Simulation summary

Task: estimate the r²SCAN+rVV10 result for the etch step (*N)3Si(OH) + H2O(g) → (*N)2Si(OH)2 + *NH (H2O breaking the Si-N back bond, with a neighbouring group of the surface as the proton's relay) on a-Si₃N₄ surface at coverages of 4.3 nm⁻² for NH₂ and 4.3 nm⁻² for NH (at the Si that starts bonded to O at 1.65, N at 1.74, N at 1.75 and N at 1.77 Å, whose 1.75 Å bond breaks, 1.16 nm² cell) (remark: its edge-sharing tetrahedra may be unusually reactive; one patch of a glass that a learned potential made; one site of one small amorphous model; the surface is metastable, as it has a lower form).
Answer: length of the new Si-O bond in the product 1.64 Å, length of the new N-H bond in the product (shorter of two) 1.01 Å and length of the new N-H bond in the product (longer of two) 1.02 Å

Task: estimate the r²SCAN+rVV10 result for the reaction O-H* + O-Si(SiCl3)Cl2* → (O)2Si(SiCl3)Cl* + HCl (later ligand exchange; following O-H* + Si2Cl6 → O-Si(SiCl3)Cl2* + HCl; the grafted Si is bonded to one O of the surface; SiCl3 = trichlorosilyl) on amorphous SiO2 with 4.1 OH per nm² (1.45 nm² cell) (remark: may be largely strain; one patch of a glass that a learned potential made).
Answer: length of the new Si-O bond in the product 1.64 Å

Q: What does r²SCAN+rVV10 give for the reaction O-H* + SiMe(NMe2)3 → O-SiMe(NMe2)2* + HNMe2 (SiMe(NMe2)3 = tris(dimethylamino)(methyl)silane) on amorphous HfO2 with 6.7 OH per nm² (1.19 nm² cell) (remark: one patch of a glass that a learned potential made)?
A: The length of the new Si-O bond in the product is 1.66 Å.

Q: What does r²SCAN+rVV10 give for the etch step (*Si)2(*SiH)Si(NH2) + H2O(g) + H2O(g) → (*Si)2(*SiH)Si(OH) + H2O(g) + NH3(g) (H2O replacing NH2, with a second H2O as the proton's relay) on Si(100)-(2×1) fully covered by NH₂–Si–Si–H dimers, all oriented the same way within the row (1.18 nm² cell)?
A: The length of the new Si-O bond in the product is 1.66 Å.

Task: estimate the r²SCAN+rVV10 result for the reaction O-H* + Si(nPr)Cl3 → O-Si(nPr)Cl2* + HCl (Si(nPr)Cl3 = trichloro(propyl)silane) on amorphous Al2O3 with 7.2 OH per nm² (1.11 nm² cell) (remark: one patch of a glass that a learned potential made; other bonds change too; the slab has a lower form).
Answer: length of the new Si-O bond in the product 1.57 Å

Q: What does r²SCAN+rVV10 give for the etch step (*C)3SiH + H2O(g) → (*C)3Si(OH) + H2(g) (H2O replacing H) on 4H-SiC(0001) with a monolayer of H (one on each outermost Si atom) (0.98 nm² cell) (remark: on the hexagonally stacked one of this polytype's two terraces)?
A: The length of the new Si-O bond in the product is 1.65 Å.

Task: estimate the r²SCAN+rVV10 result for the reaction O-H* + SiMe3(NMe2) → O-SiMe3* + HNMe2 (first ligand exchange) on hydroxylated β-Ga₂O₃ substrate, (010) face, OH site density 5.8 nm^-2 (terminal) and 5.8 nm^-2 (bridging) (1.37 nm² cell).
Answer: length of the new Si-O bond in the product 1.66 Å